Relaxed structures from a DFT study of the reaction MoOCl4* + H* → MoOCl3* + HCl* on Si-terminated tetragonal MoSi2(112) precovered with 7.3 H per nm²

They can include metastable forms and reference structures, such as a clean host or a free molecule. Learned potentials proposed many of the starting structures, and made any amorphous part.

A slab (H9Mo24Si60), relaxed in rev-vdW-DF2 with the first 48 atoms held:
93
Lattice="12.8556 0 0 -3.222 9.6417 0 0 0 25" pbc="T T F"
Si 3.178 3.18 6
Si 9.606 3.18 6
Si -0.039 6.394 6
Si 6.389 6.394 6
Si 3.172 9.608 6
Si 9.6 9.608 6
Si 5.609 2.397 6.673
Si 12.036 2.397 6.673
Si 2.392 5.611 6.673
Si 8.82 5.611 6.673
Si -0.825 8.825 6.673
Si 5.603 8.825 6.673
Mo 1.581 1.583 7.321
Mo 8.009 1.583 7.321
Mo 4.793 4.797 7.321
Mo 11.22 4.797 7.321
Mo 1.576 8.011 7.321
Mo 8.004 8.011 7.321
Si 3.982 0.769 7.968
Si 10.41 0.769 7.968
Si 0.765 3.983 7.968
Si 7.193 3.983 7.968
Si 3.977 7.197 7.968
Si 10.404 7.197 7.968
Si 3.196 3.199 8.641
Si 9.624 3.199 8.641
Si -0.02 6.413 8.641
Si 6.407 6.413 8.641
Si 3.191 9.627 8.641
Si 9.619 9.627 8.641
Mo 5.597 2.385 9.289
Mo 12.024 2.385 9.289
Mo 2.38 5.599 9.289
Mo 8.808 5.599 9.289
Mo -0.836 8.813 9.289
Mo 5.591 8.813 9.289
Si 1.57 1.571 9.937
Si 7.997 1.571 9.937
Si 4.781 4.785 9.937
Si 11.209 4.785 9.937
Si 1.564 7.999 9.937
Si 7.992 7.999 9.937
Si 4 0.787 10.609
Si 10.428 0.787 10.609
Si 0.784 4.001 10.609
Si 7.212 4.001 10.609
Si 3.995 7.215 10.609
Si 10.423 7.215 10.609
Mo 3.2 3.185 11.272
Mo 9.591 3.208 11.311
Mo -0.02 6.409 11.269
Mo 3.177 9.617 11.277
Mo 9.618 9.622 11.26
Mo 6.423 6.405 11.365
Si -0.814 8.816 11.842
Si 5.573 2.398 11.878
Si 12.023 2.404 11.879
Si 2.392 5.587 11.897
Si 8.809 5.626 11.931
Si 5.625 8.806 11.909
Si 1.524 1.557 12.643
Si 8.006 1.554 12.576
Si -1.59 4.816 12.616
Si 4.755 4.77 12.553
Si 8.069 8.072 12.603
Si 1.558 7.994 12.689
Mo 10.43 0.813 13.122
Mo 0.783 3.997 13.129
Mo -2.393 7.244 13.149
Mo 3.997 0.802 13.189
Mo 4.005 7.218 13.192
Mo 7.217 3.975 13.259
Si 3.032 3.117 13.871
Si 9.715 3.129 13.89
Si -0.102 6.355 13.867
Si 6.283 6.371 13.885
Si 3.143 9.54 13.858
Si 9.529 9.585 13.879
H 4.148 4.179 14.272
Si -0.878 8.942 14.321
Si 5.735 2.223 14.373
Si -0.528 2.28 14.527
Si 9.381 5.427 14.502
Si 2.152 5.97 14.486
Si 5.462 9.292 14.507
H 8.093 3.073 14.584
H 6.548 4.917 14.695
H 4.672 6.532 14.722
H 7.113 7.184 14.856
H -0.645 2.221 16.031
H 9.009 5.436 15.969
H 2.246 5.858 15.986
H 5.424 9.001 15.99
